DFT results

With DFT-HSE06, we obtain for V3Pt4Ni in Pmmm, #47 a density of states within about 0.4 eV of the Fermi level of 0.640 states/eV per atom.

With DFT-HSE06, we obtain for Pt5AlSi in P4/mmm, #123 a density of states within about 0.4 eV of the Fermi level of 0.329 states/eV per atom.

Calculations on vanadium substituting for Y in AlB2-type yttrium diboride in P6/mmm, #191 (1/8 substitution) with DFT-PBEsol yield a density of states within about 0.4 eV of the Fermi level of 0.328 states/eV per atom.

With DFT-PBEsol, we obtain for Fe2Se2S in C2, #5 a density of states within about 0.4 eV of the Fermi level of 0.817 states/eV per atom and an energy of mixing from Fe2Se3 and Fe2S3 in the R-3c structure of 14.13 meV/atom.

Calculations on an Al_Pt center in Mg4PtSi2 in R-3m, #166 (1/4 substitution) with MS-B86bl yield a density of states within about 0.4 eV of the Fermi level of 0.279 states/eV per atom.

With DFT-HSE06, we obtain for a Ta_Nb center in Nb6MoRu in Pm-3, #200 (1/24 substitution) a density of states within about 0.4 eV of the Fermi level of 0.766 states/eV per atom.

With DFT-PBEsol, we obtain for Sr5Ca2 in C2/c, #15 a density of states within about 0.4 eV of the Fermi level of 1.564 states/eV per atom.

With DFT-HSE06, we obtain for Pb2CdSnTe4 in P4mm, #99 a density of states within about 0.4 eV of the Fermi level of 0.060 states/eV per atom.